Calculated properties

PBEsol predicts that hexagonal MgRbF3 (+2.4% biaxial strain in the (0001) plane) has a strain normal to the (0001) plane of -1.289 %.
PBE gives the niobium selenide Nb2Se5 [I4/mmm, No. 139] (at 3 GPa) a volume of 37.0 Å³/atom.
PBEsol gives the lanthanum cadmium indium carbide La6CdInC2 [P4/mmm, No. 123] a lattice constant a of 5.165 Å, a lattice constant c of 10.31 Å, a density of 6.549 g/cm³, a mean distance to the nearest neighbour of 2.793 Å, a shortest distance from Cd to its first shell of neighbours of 3.651 Å and a longest distance from Cd to its first shell of neighbours of 3.652 Å.
PBE gives ordered Ta1.5Nb0.5O5 [Pmm2, No. 25] (+0.5% biaxial strain in the (001) plane) a longest distance from Ta to its first shell of neighbours of 2.424 Å and a strain normal to the (001) plane of -0.308 %.
HSE06@PBE gives a two-dimensional (2D) nanosheet of In3TeSeS an ionization energy of 6.23 eV.
PBE gives a sheet of WMoO6 (remark: doubtful) an electron affinity of 6.85 eV.
LDA gives the Mn-Fe-Pt-Ni compound MnFePtNi [Cmmm, No. 65] (at 4.5 GPa) a longest distance from Mn to its first shell of neighbours of 2.101 Å and a change in volume of -1.758 %.
r2SCAN predicts that the zirconium niobium nitride Zr2NbN3 [P-6, No. 174] has a volume of 12.5 Å³/atom.